First-principles data

## Nb3Te2 (No. 139)
r2SCAN+rVV10 results
elastic shear modulus: 32 GPa
Young modulus: 84 GPa

## BaCaV4N8 (No. 162)
DFT (r2SCAN) results
elastic shear modulus: 52 GPa
Young modulus: 133 GPa

## CdPdTeO6 (No. 163)
r2SCAN+rVV10 results
elastic shear modulus: 57 GPa
Young modulus: 151 GPa

## Zr2MoN2 (No. 129)
DFT (r2SCAN) results
elastic shear modulus: 154 GPa
Young modulus: 387 GPa